Simulation summary

At the r²SCAN+rVV10 level, an otherwise bare amorphous InGaZnO4 slab carrying 3.4 adsorbed HCl per nm² (lateral cell area of 1.16 nm²) (remark: a rebuilt layer, which a real surface needn't reach; from a provisional projection; one patch of a glass that a learned potential made) shows a mean ICOHP of the intact back bonds to Ga, In, Zn before the modification (surface O bonded to 1 H of the added atoms) of -5.16 eV and a mean ICOHP of the intact back bonds to Ga, In, Zn after the modification (surface O bonded to 1 H of the added atoms) of -3.69 eV.